Calculated properties

Crystal & Symmetry & System & Theory & Remark & Result \\
\hline
SnGaBa$_2$ & P2$_1$/m & - & r2SCAN & - & Curie Weiss temperature -11 K \\
I4/mmm Bi2O2Se(101) on P-3m1 SnSe2(0001) & - & - & r2SCAN+rVV10 with HSE06 band edges & this method missed its lab check & conduction offset (film less substrate) 0.34 eV \\
BaFe4Sb2O12 & I4/m & - & r2SCAN with spin–orbit coupling & - & magnetic anisotropy constant 0.18 MJ/m³; magnetic anisotropy energy 0.066 meV per magnetic atom \\
IrRh & P4/mmm & - & r2SCAN & - & field gradient Vzz (Ir) 1.75 ×10²¹ V/m²; field gradient's asymmetry (Ir) 0.00; quadrupole coupling size (Ir) 34.5 MHz; highest NQR line (Ir) 17.2 MHz \\
Sr2Mn2SnO8 & C2/m & - & r2SCAN+U & - & rms displacement at 298 K (Sn, a) 0.067 Å; rms displacement at 298 K (Sn, b) 0.067 Å; rms displacement at 298 K (Sn, c) 0.053 Å; rms displacement at 298 K (O, a) 0.081 Å; rms displacement at 298 K (O, b) 0.079 Å; rms displacement at 298 K (O, c) 0.076 Å \\
AuTlSe & Pmma & - & r2SCAN+rVV10 & - & field gradient Vzz (Au) -45.0 ×10²¹ V/m²; field gradient's asymmetry (Au) 0.05; quadrupole coupling size (Au) 595 MHz; highest NQR line (Au) 298 MHz \\
Ruddlesden-Popper Ti$_2$Ca$_3$O$_7$ & - & substitutional niobium on the titanium site, in the growth environment that most promotes this defect & r2SCAN with HSE06 band edges & further charges may be stable & formation energy with Fermi level in mid gap -1.62 eV \\
CoCr$_2$V$_3$ & P4/mmm & - & r2SCAN & - & elastic constant (C66) 42.2 GPa \\